Computed values

According to r²SCAN, In3AgMg4 (P4/mmm) has a width of hyperbolic range of 0.00 eV and a mean interband ε2 from 800 to 2500 nm of 51.
According to r²SCAN, CuPd2V (I4/mmm) has a volume of 13.8 Å³/atom.
At the r²SCAN+rVV10 shifted to the HSE06 gap level, C5H6N3Br (P-1) shows an onset of direct absorption at 1 per μm of 3.81 eV, a calculated onset above band gap of 0.06 eV, an onset of direct absorption at 10 per μm of 3.98 eV, a direct absorption at 589 nm of 0.00 per μm and an efficiency of an ideal solar cell 0.5 μm thick by direct absorption of 0.2 %.
According to r²SCAN, InPd2Sr2 (C2/c) has a mean Bader charge (Sr) of 1.32 e, a mean Bader charge (Pd) of -1.13 e and a mean Bader charge (In) of -0.37 e.